Simulation summary

compound	symmetry	theory	result
C15H13Br2MnN3	P-1	r2SCAN+rVV10	average Bader volume of N 12.9 Å³; average Bader volume of H 5.9 Å³; average Bader volume of Mn 11.6 Å³; average Bader volume of C 10.4 Å³; average Bader volume of Br 39.3 Å³
CaPtF6	C2/m	DFT-r2SCAN	average Bader volume of Ca 12.1 Å³; average Bader volume of Pt 12.3 Å³; average Bader volume of F 16.2 Å³